First-principles data

Calculations on an isolated neutral Os–Tl atom pair (lowest state found, classical two-body scattering using the repulsive portion of V(R), COM collision energy) with scalar-relativistic ωB97M-V (remark: not checked against measurements) yield a momentum-transfer cross section (at 100 eV) of 5.95 Å², a momentum-transfer cross section (at 300 eV) of 3.91 Å², a momentum-transfer cross section (at 1000 eV) of 2.31 Å² and a momentum-transfer cross section (at 3000 eV) of 1.35 Å².

Calculations on an isolated pair of neutral Lu and Re atoms (lowest electronic state found, classical scattering by the repulsive part of the potential, by centre-of-mass energy) with scalar-relativistic CCSD(T) (remark: not checked against measurements; less sure, as one determinant describes the pair poorly) yield a momentum-transfer cross section (at 100 eV) of 4.97 Å² and a momentum-transfer cross section (at 300 eV) of 3.40 Å².

With scalar-relativistic Hartree-Fock, we obtain for an isolated system of two neutral lutetium atoms (lowest state found, classical two-body scattering using the repulsive portion of V(R), COM collision energy) (remark: not checked against measurements) a momentum-transfer cross section (at 100 eV) of 5.23 Å², a momentum-transfer cross section (at 300 eV) of 3.40 Å², a momentum-transfer cross section (at 1000 eV) of 2.05 Å² and a momentum-transfer cross section (at 3000 eV) of 1.22 Å².